Calculated properties

compound & functional & remark & result \\
\hline
interface between YRh and 6H-SiC(000-1) & r²SCAN with HSE06 band edges & this method failed its lab check & Schottky barrier Φ_n 1.36 eV; Schottky barrier Φ_p 1.55 eV \\
the interface of Ge on Si(110) & HSE & - & barrier height for holes going from Ge to Si 0.90 eV; barrier height for electrons going from Si to Ge -0.02 eV \\
Au(001) on MgGa2O4(001) (spinel structure) & r²SCAN+rVV10 & this method failed a lab check: a work of adhesion's change between two substrates & work of separation (WoS) 0.82 J/m^2; work of adhesion (capped at twice the metal surface energy) 0.82 J/m^2; Young contact angle θ_Y 114 ° \\
R-3m NaYS2(10-14) on F-43m SiGe(110) & r²SCAN+rVV10 & - & work of interfacial separation 0.69 J/m^2; shortest film–substrate distance 2.32 Å; interfacial dipole -1.91 eV \\